Computed values

## cubic Sr2RhHfO6 (space group #225)
DFT-r2SCAN results
density of states at the Fermi level with spin-orbit coupling: 0.34 per eV per atom